{"formula": "La2O13P4", "sg": "C222_1", "xc": "r2SCAN", "net magnetic moment [μB per atom]": 0.00}
{"formula": "Hf2IrN2", "sg": "I4/mmm", "xc": "r2SCAN", "remark": "the magnetic order is undecided", "net magnetic moment [μB per atom]": 0.02}
{"formula": "ScCdSn", "sg": "I4/mmm", "xc": "r²SCAN+rVV10", "net magnetic moment [μB per atom]": 0.00}
{"formula": "Mg3Rh3Sn", "sg": "R-3m", "xc": "r2SCAN", "net magnetic moment [μB per atom]": 0.00}
{"formula": "I3La4Te2", "sg": "P-3m1", "xc": "r²SCAN+rVV10", "net magnetic moment [μB per atom]": 0.00}
{"formula": "YbZn2", "sg": "Imma", "xc": "r2SCAN", "net magnetic moment [μB per atom]": 0.00}
{"formula": "SrPdGa3", "sg": "Cmcm", "xc": "PBEsol", "net magnetic moment [μB per atom]": 0.00}
{"formula": "Y2Ir2Cu", "sg": "Immm", "xc": "r2SCAN", "net magnetic moment [μB per atom]": 0.00}